DFT results

Calculations on AuInSn2 (P4mm) with OFR2 yield an E_f of 0.01 eV per atom.

With PBEsol, we obtain for Ga5P2As3 (I-4m2) (remark: without LO-TO splitting) a highest-frequency Γ mode without LO–TO splitting of 356 1/cm.

With EAM (force field), we obtain for TiNi2Al (Fm-3m) a lowest zone-center optical phonon frequency (negative if imaginary) of 169.0 1/cm.

Calculations on MgVGe (P4/nmm) (at 4 GPa) with HSE06 yield a lowest zone-center optical phonon frequency (negative if imaginary) of 132.8 1/cm.

Calculations on manganese (R-3m) (biaxially strained by -2% in the (0001) plane) with PBEsol yield a lowest zone-center optical phonon frequency (negative if imaginary) of 148.4 1/cm.

With r2SCAN, we obtain for Ti4Mo (C2/m) an avg. NN distance at the Ti site (14 neighbors) of 3.002 Å.

With LDA, we obtain for Al2BP2As (P3m1) a transverse sound velocity vt of the polycrystalline aggregate of 4.256 km/s and an elastic-constant Debye temperature TD of 538.0 K.

Calculations on NbMoAs2 (Imm2) with HSE06 yield a calculated band gap of 0.00 eV.